Simulation summary

Task: estimate the r2SCAN result for an added Ni atom in a-Hf2Si2O5N2 (charge state 0, averaged over the lowest-energy site in each cell) (remark: this method missed its lab check; a learned potential made the glass).
Answer: minimum interatomic distance to Ni 1.89 Å

Q: What does r2SCAN give for Ni_Si at the C core of the 90° Shockley partial dislocation in SiC (F-43m) (Burgers vector 1/6⟨112⟩, line along ⟨110⟩, glide plane (111), core structure: glide set, with the double-period reconstruction, one defect per 12.3 Å of line)?
A: The distance between nickel and its closest atom in the bulk, charge -1 is 1.98 Å, the Löwdin charge of Ni in the bulk, charge state -1 is 1.12 e and the Hirshfeld moment on the Ni atom in the bulk crystal (q = -1) is 1.56 μB.

Task: estimate the r2SCAN result for Ni_i at the threading screw dislocation (b = c) in AlN (P6_3mc) (Burgers vector b = [0001], ξ ∥ [0001], most stable core structure found, defect spacing of 10.0 Å along the dislocation line).
Answer: nearest-neighbor distance of Ni at the dislocation core, charge state 0 1.92 Å, Löwdin atomic charge of Ni at the dislocation core (defect charge state 0) 0.79 e, lowest-energy site to core center distance (q = 0) 0.5 Å and percentage excess in Voronoi volume, in the pristine core, at its preferred site in charge state 0 9.7 %

Q: What does r2SCAN give for Ni-on-Ga substitution at the P-core perfect 60° dislocation of GaP (F-43m) (Burgers vector 1/2⟨110⟩, line along ⟨110⟩, glide plane (111), core structure: glide set, with a 5/7 ring and a single period, one defect per 15.4 Å of line)?
A: The distance between nickel and its closest atom in the bulk, charge -1 is 2.27 Å, the Löwdin charge of Ni in the bulk, charge state -1 is 0.83 e and the Hirshfeld moment on the Ni atom in the bulk crystal (q = -1) is 1.23 μB.

Task: estimate the r2SCAN result for Ni_Ga at the As core of the 90° Shockley partial dislocation in GaAs (F-43m) (Burgers vector 1/6⟨112⟩, line along ⟨110⟩, glide plane (111), core structure: glide set, with the double-period reconstruction, one defect per 16.0 Å of line).
Answer: distance between nickel and its closest atom in the bulk, charge -1 2.35 Å, Löwdin charge of Ni in the bulk, charge state -1 0.81 e and Hirshfeld moment on the Ni atom in the bulk crystal (q = -1) 1.25 μB

Task: estimate the r2SCAN result for an extra Ni atom in amorphous LaAlO3 (charge 0, mean over cells' lowest sites) (remark: this method missed its lab check; a learned potential made the glass).
Answer: minimum interatomic distance to Ni 1.81 Å